N in place of one Mo atom 4.6 Å below the Si-terminated hexagonal MoSi2(10-11) surface (N relaxes off the site) was studied in rev-vdW-DF2 (remark: this method missed its lab check on pure metals), where its substitutional impurity formation energy (μ_N set by gaseous NH$_{3}$ minus 3/2 H$_{2}$, μ_Mo by bulk solid Mo) equals 4.25 eV.
F in place of one Ru atom 0.8 Å below the stepped Ru(10-15) surface (F relaxes off the site) was studied in rev-vdW-DF2 (remark: this method missed its lab check on pure metals; metastable, as the impurity lies lower away from the site), where its substitution energy of F for Ru (F referenced to gas-phase HF minus ½ H$_{2}$, Ru to solid Ru) equals 1.12 eV and its seg. energy (ref. like site at depth 3.9 Å, negative favors this site) equals -3.31 eV.
Within r²SCAN+rVV10 on rescaled rev-vdW-DF2 geometries, Ta substituting for one Rh atom at a depth of 5.2 Å in Rh(110) (remark: the same calculation in rev-vdW-DF2 missed its lab check on pure metals) is found to have a Ta-for-Rh substitution energy vs. solid tantalum and rhodium of -2.23 eV.
Within r²SCAN+rVV10 on rescaled rev-vdW-DF2 geometries, Sb substituting for one Cu atom at a depth of 5.4 Å in Cu(100) (remark: the same calculation in rev-vdW-DF2 missed its lab check on pure metals) is found to have a substitutional impurity formation energy (μ_Sb set by gaseous SbH$_{3}$ minus 3/2 H$_{2}$, μ_Cu by bulk solid Cu) of -0.72 eV.
Pt substituting for one Si atom at a depth of 3.0 Å in Co/Si-terminated CoSi(100) was studied in BEEF-vdW on rescaled rev-vdW-DF2 geometries (remark: the same calculation in rev-vdW-DF2 missed its lab check on pure metals; the clean slab may be magnetic), where its Pt-for-Si substitution energy vs. solid platinum and silicon equals 2.14 eV.
Sb substituting for one Si atom in the topmost atomic layer of Si-terminated C54 TiSi$_{2}$(111) (unit cell with a < b < c) was studied in r²SCAN+rVV10 on rescaled rev-vdW-DF2 geometries (remark: the same calculation in rev-vdW-DF2 missed its lab check on pure metals; the clean surface is partly reconstructed), where its substitutional impurity formation energy (μ_Sb set by gaseous SbH$_{3}$ minus 3/2 H$_{2}$, μ_Si by bulk solid Si) equals -1.94 eV and its seg. energy (ref. like site at depth 4.4 Å, negative favors this site) equals -1.78 eV.
Within rev-vdW-DF2, one Ge atom filling a single Co vacancy 0.7 Å beneath the Si-terminated (111) facet of CoSi$_{2}$ (optimized geometry has Ge off its nominal site) (remark: this method missed its lab check on pure metals; the thin clean slab is slightly more stable with its upper planes slid) is found to have a formation energy of substitutional Ge on the Co site, referenced to solid Ge and ferromagnetic solid Co of 1.12 eV and a seg. energy (ref. like site at depth 3.8 Å, negative favors this site) of -1.25 eV.
Within RPBE on rescaled rev-vdW-DF2 geometries, Cu substituting for one Ir atom at a depth of 0.3 Å in Al/Ir-terminated IrAl(110) (remark: the same calculation in rev-vdW-DF2 missed its lab check on pure metals) is found to have a Cu-for-Ir substitution energy vs. solid copper and iridium of 0.74 eV and a seg. energy (ref. like site at depth 4.4 Å, negative favors this site) of -0.73 eV.
B substituting for one Si atom at a depth of 2.5 Å in Ni/Si-terminated NiSi(111) (indices refer to a cell with b < a < c) was studied in BEEF-vdW on rescaled rev-vdW-DF2 geometries (remark: the same calculation in rev-vdW-DF2 missed its lab check on pure metals), where its substitutional impurity formation energy (μ_B set by gaseous BH$_{3}$ minus 3/2 H$_{2}$, μ_Si by bulk solid Si) equals 0.39 eV and its seg. energy (ref. like site at depth 4.9 Å, negative favors this site) equals -0.06 eV.
the MnP-type RhSi(011) slab in which one Rh atom 0.8 Å below the Si-terminated surface is replaced by Zn (indices refer to a cell with b < a < c) was studied in BEEF-vdW on rescaled rev-vdW-DF2 geometries (remark: the same calculation in rev-vdW-DF2 missed its lab check on pure metals), where its Zn-for-Rh substitution energy vs. solid zinc and rhodium equals 1.47 eV and its seg. energy (ref. like site at depth 3.3 Å, negative favors this site) equals -0.45 eV.
Within BEEF-vdW on rescaled rev-vdW-DF2 geometries, one B atom filling a single Zr vacancy 1.1 Å beneath the Si-terminated (021) facet of ZrSi$_{2}$ (axes c < a < b, B relaxes off the site) (remark: the same calculation in rev-vdW-DF2 missed its lab check on pure metals; metastable, as a structure with a displaced host atom lies over 1 eV lower) is found to have a substitutional impurity formation energy (μ_B set by gaseous BH$_{3}$ minus 3/2 H$_{2}$, μ_Zr by bulk solid Zr) of 3.59 eV.
Al/Co-terminated CoAl(110) with one Al atom 4.1 Å below the surface replaced by F (optimized geometry has F off its nominal site) was studied in RPBE on rescaled rev-vdW-DF2 geometries (remark: the same calculation in rev-vdW-DF2 missed its lab check on pure metals), where its substitution energy of F for Al (F referenced to gas-phase HF minus ½ H$_{2}$, Al to solid Al) equals 5.52 eV.
Within r²SCAN+rVV10 on rescaled rev-vdW-DF2 geometries, As_Mo in the first atomic plane of stepped Mo(321) (remark: the same calculation in rev-vdW-DF2 missed its lab check on pure metals) is found to have a substitutional impurity formation energy (μ_As set by gaseous AsH$_{3}$ minus 3/2 H$_{2}$, μ_Mo by bulk solid Mo) of -3.40 eV and a seg. energy (ref. like site at depth 4.0 Å, negative favors this site) of -3.25 eV.
Within RPBE on rescaled rev-vdW-DF2 geometries, one O dopant at a first-layer Al lattice site of the Al(111) slab (optimized geometry has O off its nominal site) (remark: the same calculation in rev-vdW-DF2 missed its lab check on pure metals; metastable, as the impurity lies lower away from the site) is found to have a substitutional formation energy E$_{f}$ (μ_O from gaseous H$_{2}$O minus H$_{2}$, μ_Al from bulk solid Al) of -0.52 eV and a seg. energy (ref. like site at depth 4.7 Å, negative favors this site) of -0.38 eV.
Within rev-vdW-DF2, S in place of one Al atom 1.1 Å below the Al-terminated Al3Ta(110) surface (S relaxes off the site) (remark: this method missed its lab check on pure metals) is found to have a substitutional formation energy E$_{f}$ (μ_S from gaseous H$_{2}$S minus H$_{2}$, μ_Al from bulk solid Al) of 0.46 eV and a seg. energy (ref. like site at depth 4.0 Å, negative favors this site) of -0.74 eV.
one In atom filling a single Nb vacancy 0.7 Å beneath the Si-terminated (10$\bar{1}$2) facet of NbSi$_{2}$ (optimized geometry has In off its nominal site) was studied in RPBE on rescaled rev-vdW-DF2 geometries (remark: the same calculation in rev-vdW-DF2 missed its lab check on pure metals), where its substitutional impurity formation energy (μ_In set by gaseous InH$_{3}$ minus 3/2 H$_{2}$, μ_Nb by bulk solid Nb) equals -0.27 eV and its seg. energy (ref. like site at depth 4.1 Å, negative favors this site) equals -2.80 eV.
Within RPBE on rescaled rev-vdW-DF2 geometries, the CsCl-type RuSi(110) slab with one Mo-for-Si substitution 2.1 Å below its Ru/Si-terminated surface (remark: the same calculation in rev-vdW-DF2 missed its lab check on pure metals) is found to have a Mo-for-Si substitution energy vs. solid molybdenum and silicon of 1.57 eV and a seg. energy (ref. like site at depth 4.2 Å, negative favors this site) of -0.58 eV.
Within BEEF-vdW on rescaled rev-vdW-DF2 geometries, one C atom filling a single Pt vacancy 4.0 Å beneath the Si-terminated (011) facet of PtSi (c > a > b cell setting, C does not stay on the site when relaxed) (remark: the same calculation in rev-vdW-DF2 missed its lab check on pure metals) is found to have a ΔE$_{f}$(C_Pt) vs. CH$_{4}$(g) − 2 H$_{2}$(g) and solid Pt of 3.93 eV.
Within RPBE on rescaled rev-vdW-DF2 geometries, Al/Ni-terminated NiAl(110) with one Al atom 4.2 Å below the surface replaced by Sb (remark: the same calculation in rev-vdW-DF2 missed its lab check on pure metals) is found to have a substitutional impurity formation energy (μ_Sb set by gaseous SbH$_{3}$ minus 3/2 H$_{2}$, μ_Al by bulk solid Al) of 1.07 eV.
a single Cu_Si defect 2.7 Å beneath the Si-terminated IrSi(011) surface (indices refer to a cell with b < a < c) was studied in rev-vdW-DF2 (remark: this method missed its lab check on pure metals), where its Cu-for-Si substitution energy vs. solid copper and silicon equals 2.71 eV and its seg. energy (ref. like site at depth 4.5 Å, negative favors this site) equals 0.17 eV.
Within BEEF-vdW on rescaled rev-vdW-DF2 geometries, W in place of one Al atom 4.7 Å below the Al-terminated θ-CuAl2(001) surface (remark: the same calculation in rev-vdW-DF2 missed its lab check on pure metals) is found to have a W-for-Al substitution energy vs. solid tungsten and aluminum of 1.19 eV.
C in place of one Ni atom in the top plane of the ferromagnetic Ni(100) surface (optimized geometry has C off its nominal site) was studied in RPBE on rescaled rev-vdW-DF2 geometries (remark: the same calculation in rev-vdW-DF2 missed its lab check on pure metals), where its reaction energy for replacing one Ni with C, consuming CH$_{4}$(g) and forming 2 H$_{2}$(g) and ferromagnetic Ni(s) equals 2.07 eV and its seg. energy (ref. like site at depth 5.2 Å, negative favors this site) equals -1.26 eV.
Ru in place of one N atom 4.3 Å below the TiN(100) surface was studied in RPBE on rescaled rev-vdW-DF2 geometries (remark: the same calculation in rev-vdW-DF2 missed its lab check on pure metals), where its substitution energy (Ru taken from solid Ru, N returned to gaseous NH3 minus 3/2 H2) equals 6.70 eV.
Within r²SCAN+rVV10 on rescaled rev-vdW-DF2 geometries, Ni-terminated δ-Ni$_{2}$Si(100) with Si substituted for one Ni atom 3.8 Å below the surface (c > a > b cell setting, Si does not stay on the site when relaxed) (remark: the same calculation in rev-vdW-DF2 missed its lab check on pure metals; the clean slab may be magnetic; run without spin, though it may be magnetic; a host atom moved far off its site) is found to have a formation energy of substitutional Si on the Ni site, referenced to solid Si and ferromagnetic solid Ni of 0.59 eV.